At the WC level, tin (Sn) (P6_3/mmc) shows an average DOS within approximately ±0.2 eV of the Fermi level of 0.053 states/eV per atom.